DFT results

Cl6KRbTi [#149]
functional: r2SCAN+rVV10
electron band mass: 16.00 mₑ

BiLa3Rb4S8 [#166]
functional: r2SCAN+rVV10
electron band mass: 0.80 mₑ